Computed values

DFT (PBEsol) predicts that W2Ta3Ni (P4/mmm) (remark: without LO-TO splitting) has a top optical phonon of 193 cm⁻¹.